crystal; space group; system; method; remark; result; measured
CuPt-ordered In0.5Ga0.5As; #160; Ge substituting for In, 1 of 7 replaced; PBE; -; calculated gap between the highest occupied and lowest unoccupied levels 0.000 eV; -
α-Hf(10-10) slab; -; thickness t = 5.5 Å; PBEsol; -; N(E) within ~0.2 eV of EF 1.493 states/eV per atom; -
SiGe2N4; I-42d; Ga substituting for Ge, 1 in 8; SevenNet-l3i5+D3(BJ) (machine-learned potential); -; ΔE_sub 0.38 eV; -
Cr2CN; P-3m1; -; PBE; -; average volume per atom 9.7 Å³/atom; -
CuAu-ordered GaInSb2; P-4m2; Sn substituting for Ga, 25% Sn; PBEsol; -; "lattice constant a 4.532 Å; c lattice constant 6.397 Å; average nearest-neighbor distance at the 4-coordinate dopant site 2.858 Å; relative change in mean atomic volume 4.114 %"; -
AlCu; R-3m; (10-10) surface, 4.8 Å film; PBEsol; -; WF 4.29 eV; -
Ti3VSi4; Pmmm; -; optB88-vdW; doubtful: it includes the strain energy of another functional's geometry; formation enthalpy -0.38 eV per atom; -
InGa2PSbAs; #1; -; PET-OMAD-S (machine-learned potential); -; mixing energy relative to InGa2PAs2 and InGa2PSb2 in the Imm2 structure 7.769 meV/atom; -
wurtzite AlAs; P63mc; -; GFN1-xTB (tight binding); -; highest zone-center phonon frequency of the computed cell 343.3 cm-1; -
Hg3SeTe2(11-20) slab; #156; thickness t = 9.1 Å; HSE06; -; ionisation energy 5.45 eV; -
RuO2(1 0 0) slab; #136; thickness t = 11.2 Å; MACE-MPA-0 (machine-learned potential); -; surface energy σ 1.31 J m-2; -
TiCoNiSi6; Cm; Ag substituting for Ni, 1 in 4; LDA; -; N(E) within ~0.4 eV of EF 0.304 states/eV per atom; -
FeNiB2; Amm2; -; PBEsol; -; average volume per atom 7.8 Å³/atom; -
Ga2Al3AsSb4(11-20) slab; #160; thickness t = 4.3 Å; PBEsol; -; electron affinity χ 3.80 eV; -
WP; P-6m2; O substituting for P, 1 in 18; r2SCAN; -; N(E) within ~0.4 eV of EF 0.384 states/eV per atom; -
TiVGeSi3; C2; (100) surface, 6.3 Å film; WC; -; WF 4.20 eV; -
Mn2SbBi(11-20) slab; #187; thickness t = 8.4 Å; WC; doubtful: it includes the strain energy of another functional's geometry; surface energy σ 1.07 J m-2; -
beta-Si3N4; -; neutral Si vacancy defect, 28-atom simulation cell; revPBE; -; "calculated largest energy gap near the Fermi level 3.508 eV; calculated gap between the highest occupied and lowest unoccupied levels 0.000 eV"; undoped Si3N4 (amorphous): band gap 5.0 eV (298 K)
Ba10InAl10Bi; #25; Y substituting for Ba (next to 6 Al, 7 Ba, 2 Bi and 1 In), 10% Y-doped; PBEsol; -; N(E) within ~0.4 eV of EF 0.564 states/eV per atom; -
Ba3TaTi2O9; #123; neutral native Ti interstitial, 30-atom simulation cell, with respect to the elemental phases; PBE; doubtful; E_f 5.39 eV; -
AgCuAl2O4; #187; -; vdW-DF-cx; without LO-TO splitting; highest optical phonon frequency at Γ 811 cm-1; -
FeCr2S4; #227; neutral native S interstitial, 28-atom simulation cell; r2SCAN; -; "N(E) within ~0.4 eV of EF 0.374 states/eV per atom; spin polarisation near the Fermi level 57.77 %; largest local spin magnetic moment μ_spin 3.009 μ_B"; -
ordered Sc0.5In0.5N(1 1 0) slab; #123; thickness t = 4.5 Å; PBE0; -; electron affinity χ 3.00 eV; -
HfTiMo2Si4; #25; Ge substituting for Si (next to 2 Hf, 3 Mo, 6 Si and 1 Ti), 25% Ge-doped; rVV10; -; N(E) within ~0.4 eV of EF 0.628 states/eV per atom; -